First-principles data

We ran MPB, on r2SCAN with the gap of HSE06 on SrCa$_{2}$WN$_{4}$ (space group Pbca) and found that its minimum pitch between two waveguides at 532 nm is 684 nm.
When LiSi$_{2}$N$_{3}$ (space group Cmc2$_{1}$) is calculated with MPB, on r2SCAN with the gap of HSE06, the minimum pitch between two waveguides at 532 nm is 994 nm.
We ran MPB, on r2SCAN with the gap of G0W0@r2SCAN on Mg$_{2}$SnSe$_{4}$ (space group Pnma) (gap: G0W0, wavelength: 532, height: 106) and found that its minimum pitch between two waveguides at 532 nm is 562 nm.
When Sr$_{4}$Al$_{6}$MoO$_{16}$ (space group I$\bar{4}$m2) is calculated with MPB, on r2SCAN with the gap of HSE06, the minimum pitch between two waveguides at 532 nm is 1898 nm.
When Ga3AlN4 (space group Pm) is calculated with MPB, on r2SCAN with the gap of HSE06, the minimum pitch between two waveguides at 532 nm is 772 nm.
When La$_{3}$BiO$_{6}$ (space group R$\bar{3}$) (gap: own, wavelength: 532, height: 106) is calculated with MPB, on r2SCAN, the minimum pitch between two waveguides at 532 nm is 742 nm.
We ran MPB, on r2SCAN with the gap of HSE06 on La$_{2}$ZrO$_{5}$ (space group Pnma) and found that its minimum pitch between two waveguides at 532 nm is 995 nm.
We ran MPB, on r2SCAN with the gap of HSE06 on Mg5SeS4 (space group R-3m) and found that its minimum pitch between two waveguides at 532 nm is 693 nm.
When Cs$_{4}$HfO$_{4}$ (space group P2$_{1}$/c) is calculated with MPB, on r2SCAN with the gap of HSE06, the minimum pitch between two waveguides at 532 nm is 1346 nm.
We ran MPB, on r2SCAN with the gap of HSE06 on LaLuO$_{3}$ (space group Pnma) and found that its minimum pitch between two waveguides at 532 nm is 954 nm.
We ran MPB, on r2SCAN with the gap of HSE06 on La$_{3}$YO$_{6}$ (space group Ia$\bar{3}$) and found that its minimum pitch between two waveguides at 532 nm is 1027 nm.
We ran MPB, on r2SCAN with the gap of G0W0@r2SCAN on SrZnOTe (space group P6$_{3}$mc) (gap: G0W0, wavelength: 532, height: 106) and found that its minimum pitch between two waveguides at 532 nm is 645 nm.